DFT results

ωB97M-V//ωB97X-D3(BJ) run on gaseous BH2, name: boron dihydride (remark: not checked against measurements) finished: vertical ionization energy = 8.94 eV, vertical electron affinity (VEA) = 0.25 eV
B2GP-PLYP-D3(BJ)//ωB97X-D3(BJ) run on gaseous P(OEt)2, name: diethoxophosphorus (remark: not checked against measurements) finished: vertical ionization energy = 7.31 eV, first adiabatic ionization energy = 6.18 eV, vertical electron affinity (VEA) = 0.17 eV, electron affinity E(optimized neutral) − E(optimized anion) = 0.49 eV, VDE (anion) = 0.76 eV
ωB97M-V//ωB97X-D3(BJ) run on gaseous NI, name: nitrogen monoiodide (remark: not checked against measurements; spin-contaminated) finished: vertical ionization energy = 9.88 eV, first adiabatic ionization energy = 9.83 eV, vertical detachment energy of the anion (weakly bound fragments) = 2.86 eV
CCSD(T)//ωB97X-D3(BJ) run on gaseous CHCl=CHCl, name: (Z)-1,2-dichloroethylene finished: vertical ionization energy = 9.88 eV
CCSD(T)//ωB97X-D3(BJ) run on gaseous SiHBr3, name: tribromosilane finished: vertical ionization energy = 10.83 eV, first adiabatic ionization energy = 10.41 eV
r²SCAN-D4//ωB97X-D3(BJ) run on gaseous CF3C≡CH, name: 3,3,3-trifluoropropyne (remark: this method's mean absolute error is over its lab check's limit) finished: vertical ionization energy = 11.78 eV
ωB97M-V//ωB97X-D3(BJ) run on gaseous YF2, name: yttrium difluoride (remark: not checked against measurements) finished: vertical ionization energy = 6.50 eV, vertical electron affinity (VEA) = 1.15 eV, electron affinity E(optimized neutral) − E(optimized anion) = 1.19 eV, VDE (anion) = 1.23 eV
B2GP-PLYP-D3(BJ)//ωB97X-D3(BJ) run on gaseous BMe2(StBu), name: (tert-butanethiolato)dimethylborane (remark: not checked against measurements) finished: vertical ionization energy = 9.13 eV, first adiabatic ionization energy = 8.53 eV